Simulation summary

Within HSE06, an Al(Hf)-Nb(Hf) pair in baddeleyite-type HfO₂ (most stable configuration of each charge state) (remark: the pair may not be bound; the supercell may bias an open shell's anisotropy; its two charges lie on unlike sites or axes; not checked against measurements) is found to have a CTL (-1/-2) referenced to the valence band edge, cell volume changed hydrostatically by -1.5% of 4.782 eV, a CTL (-1/-2) referenced to the valence band edge, cell volume changed hydrostatically by +1.5% of 4.629 eV, an ε(-1/-2) − E_VBM at -2% biaxial (001) strain of 4.931 eV, an ε(-1/-2) − E_VBM at +2% biaxial (001) strain of 4.506 eV, a thermodynamic transition level ε(-1/-2) relative to the valence band maximum, uniaxial stress along [100] giving -1% strain of 4.771 eV and a thermodynamic transition level ε(-1/-2) relative to the valence band maximum, uniaxial stress along [100] giving +1% strain of 4.624 eV. Within HSE06, Ge on Al's site next to La on Al's site in α-Al2O3 [R-3c] (in its lowest form at each charge) (remark: its two charges lie on unlike sites or axes; not checked against measurements) is found to have a CTL (+1/-1) referenced to the valence band edge, cell volume changed hydrostatically by -1.5% of 5.793 eV, a CTL (+1/-1) referenced to the valence band edge, cell volume changed hydrostatically by +1.5% of 5.556 eV, an ε(+1/-1) − E_VBM at -2% biaxial (001) strain of 5.973 eV, an ε(+1/-1) − E_VBM at +2% biaxial (001) strain of 5.161 eV, a thermodynamic transition level (+1/-1) relative to the valence band maximum, uniaxial stress along [100] giving -1% strain, energetically preferred orientation of 5.709 eV and a thermodynamic transition level (+1/-1) relative to the valence band maximum, uniaxial stress along [100] giving +1% strain, energetically preferred orientation of 5.570 eV. A Sc(Si)-V(C) pair in 4H-SiC [No. 186] (most stable configuration of each charge state) was studied in HSE06 (remark: the spin is unsure; not checked against measurements), where its CTL (0/-1) referenced to the valence band edge, cell volume changed hydrostatically by -1.5% equals 2.003 eV, its CTL (0/-1) referenced to the valence band edge, cell volume changed hydrostatically by +1.5% equals 2.008 eV, its ε(0/-1) − E_VBM at -2% biaxial (001) strain equals 1.767 eV, its ε(0/-1) − E_VBM at +2% biaxial (001) strain equals 2.060 eV, its thermodynamic transition level (0/-1) relative to the valence band maximum, uniaxial stress along [100] giving -1% strain, energetically preferred orientation equals 1.884 eV and its thermodynamic transition level (0/-1) relative to the valence band maximum, uniaxial stress along [100] giving +1% strain, energetically preferred orientation equals 1.987 eV. A Ge(Y)-V(O) pair in C-type Y₂O₃ (most stable configuration of each charge state) was studied in HSE06 (remark: its two charges lie on unlike sites or axes; it may have changed its form; not checked against measurements), where its CTL (+3/+1) referenced to the valence band edge, cell volume changed hydrostatically by -1.5% equals 2.752 eV and its charge transition level ε(+3/+1) relative to the VBM at -2% biaxial strain in the (001) plane, most favorable defect orientation equals 2.707 eV.